{"compound": "O-deficient, Y-doped monoclinic ZrO₂ (P21/c), 12.5% of cation sites holding Y and 3.12% of O sites empty for charge neutrality", "system": "εxx = εyy = +2% referred to the polar phase's (111) plane, this phase's own lowest-energy orientation, one SQS realization, Zr₂₈Y₄O₆₂", "method": "r2SCAN+rVV10", "remark": "not checked against measurements", "minimum pseudocubic lattice parameter [angstrom]": 5.042, "intermediate pseudo-cubic cell parameter [angstrom]": 5.170, "max(apc, bpc, cpc) [angstrom]": 5.357}
{"compound": "the reaction SiCl3F* → SiCl3* + F* on Si-terminated tetragonal MoSi2(112)", "method": "harmonic transition-state theory on r2SCAN+rVV10//rev-vdW-DF2", "remark": "the same calculation in rev-vdW-DF2 missed its lab check on barriers", "log₁₀ of the forward rate constant kf (s⁻¹) at 200 °C": -0.3, "log₁₀ of the forward rate constant kf (s⁻¹) at 300 °C": 1.9, "log₁₀ of the forward rate constant kf (s⁻¹) at 400 °C": 3.4, "log10 of the reverse rate coefficient in s⁻¹ per surface site at 300 °C, for unit coverages of the reacting species": -9.3, "log10 of the fraction of gas-phase collisions with the surface that lead to reaction at 300 °C": -11.1}
{"compound": "c-[CH(O)CHCHCHCHCH]* → CHCHCHCHCHCHO* on Rh(111)", "method": "optB88-vdW//rev-vdW-DF2", "remark": "the same calculation in rev-vdW-DF2 missed its lab check", "transition-state energy relative to the adsorbed reactant [eV]": 0.91}
{"compound": "monoclinic HfO2", "space_group": "P21/c", "system": "interstitial Au, in its lowest form at each charge", "method": "HSE06", "remark": "not checked against measurements", "ΔEf (q = +1, EF = E_VBM) at a hydrostatic volume change ΔV/V0 = -1.5% [meV]": 222, "ΔEf (q = +1, EF = E_VBM) at a hydrostatic volume change ΔV/V0 = +1.5% [meV]": -234, "formation enthalpy change of the defect in charge state +1 with -2% equibiaxial strain in the (001) plane, Fermi energy at the valence-band edge [meV]": 422, "formation enthalpy change of the defect in charge state +1 with +2% equibiaxial strain in the (001) plane, Fermi energy at the valence-band edge [meV]": -442, "change in defect formation energy at -1% strain under uniaxial stress along [100], charge state +1, Fermi level at the VBM [meV]": 41, "change in defect formation energy at +1% strain under uniaxial stress along [100], charge state +1, Fermi level at the VBM [meV]": -42}